Simulation summary

| crystal | system | theory | remark | nuclear quadrupole coupling constant C_Q of ¹⁷O [MHz] |
|---|---|---|---|---|
| low-density amorphous InGaZnO4 (5.24 g/cm³) | O atom (bonded to 1 Ga and 2 Zn at 1.84 to 2.01 Å), pristine structure from quench run 2 | r2SCAN with semicore states | such values missed their lab check; a learned potential made the glass | 3.85 |